Computed values

| formula | space group | system | method | gap of the paramagnet by DMFT [eV] | paramagnet's largest lasting local moment along one axis by DMFT [μB] | largest instantaneous local moment along one axis by DMFT [μB] |
|---|---|---|---|---|---|---|
| vanadium monoxide (VO) | Pmmn, No. 59 | double counting: following, bands: r2scan, kelvin: 600 | r2SCAN+DMFT at 600 K, paramagnetic | 2.5 | 2.86 | 2.94 |
| CoI2O8 | Ama2 | double counting: following, kelvin: 600 | PBEsol+DMFT at 600 K, paramagnetic | 0.4 | 1.00 | 1.55 |
| FeRu(BO3)2 | R-3 | double counting: following, kelvin: 600 | PBEsol+DMFT at 600 K, paramagnetic | 1.2 | 4.80 | 4.78 |
| 2H-chromium disulfide | P6$_{3}$/mmc, No. 194 | double counting: following, bands: pbesol, kelvin: 600 | PBEsol+DMFT at 600 K, paramagnetic | 0.3 | 0.04 | 1.99 |
| NiCsO$_{2}$ | C2/m, No. 12 | double counting: following, bands: pbesol, kelvin: 600 | PBEsol+DMFT at 600 K, paramagnetic | 1.8 | 1.05 | 1.35 |
| Li2FeO3 | C2/m | double counting: following, bands: pbesol, kelvin: 600 | PBEsol+DMFT at 600 K, paramagnetic | 0.8 | 3.80 | 3.92 |
| Mn4AlF15 | C2/c | double counting: following, bands: r2scan, kelvin: 600 | r2SCAN+DMFT at 600 K, paramagnetic | 2.8 | 3.91 | 3.96 |
| NiMgSi$_{2}$O$_{6}$ | P2$_{1}$/c, No. 14 | double counting: following, bands: pbesol, kelvin: 600 | PBEsol+DMFT at 600 K, paramagnetic | 6.1 | 1.89 | 1.92 |
| Fe$_{3}$O$_{5}$ | C2/c, No. 15 | double counting: following, bands: pbesol, kelvin: 600 | PBEsol+DMFT at 600 K, paramagnetic | 0.0 | 4.60 | 4.64 |